First-principles data

formula & space group & system & functional & remark & result & experiment \\
\hline
NbIr & Pmma, no. 51 & (100) face, t_film = 13.7 Å & DFT (PBEsol) & - & specific surface energy 2.48 J/m² & - \\
Y6C3Se2 & C2/m & neutral B interstitial, 33-atom cell & DFT (LDA) & - & electronic DOS in a window of about ±0.4 eV centered on the Fermi energy 0.447 states/eV per atom & - \\
monoclinic ferric arsenate & - & (001) face, t_film = 11.0 Å & vdW-DF & not the ground state & net spin moment 0.72 Bohr magnetons per atom & - \\
NbNi2Te2Se & P21/m, no. 11 & two-dimensional structure, 2 layers thick & HSE03+SOC & - & work function Φ 4.92 eV & - \\
Li2PdBr6 & P-31m, no. 162 & two-dimensional structure, 4 layers thick & TASK & - & ionization potential 7.50 eV & - \\
HfSc2MnRu2 & I4/mmm & - & DFT (PBEsol) & - & volumetric mass density 9.028 g/cm³; mean nearest-neighbour distance 2.728 angstrom; lattice parameter a 4.500 angstrom; cell parameter along the c axis 19.09 angstrom; average distance between Sc and its 14 nearest neighbours 2.941 angstrom; average distance between Hf and its 14 nearest neighbours 2.933 angstrom & - \\
stibnite Sb2S3 & Pnma & - & HSE06+D3 & - & calculated largest spacing between adjacent energy levels near the Fermi level 1.845 eV; calculated E_gap (HOMO-LUMO) 1.845 eV & band gap 1.7 eV (orthorhombic, 300 K) \\
CsAgTeCl6 & P312, no. 149 & - & DFT (PBEsol) & - & c33 13.16 GPa; c44 5.26 GPa; Voigt-Reuss-Hill Poisson ratio ν_VRH 0.369; longitudinal wave velocity of the polycrystalline aggregate 2.404 km s⁻¹; polycrystalline transverse sound velocity 1.094 km s⁻¹; elastic Debye temperature θD 112.6 K & - \\
rocksalt gadolinium phosphide & - & (110) face, t_film = 10.0 Å & DFT (LDA) & - & net spin moment 3.53 Bohr magnetons per atom & - \\
CaAuGa & - & (100)-cut slab, film thickness ~8 Å, plane indexed on the ordered lattice, Ba replacing the outermost Ca atoms & DFT (r2SCAN) & - & work function Φ 2.06 eV & - \\
NbNi2Al & P4/mmm, no. 123 & - & hybrid DFT (HSE06) & - & calculated band-gap energy 0.00 eV & NbNi2Al (Heusler, Fm-3m): band gap 0 eV (a metal, no gap) \\
NbV2C & Cmcm & (010) surface, 8.8 Å film & vdW-DF3-opt1 & - & electronic DOS in a window of about ±0.2 eV centered on the Fermi energy 0.895 states/eV per atom & - \\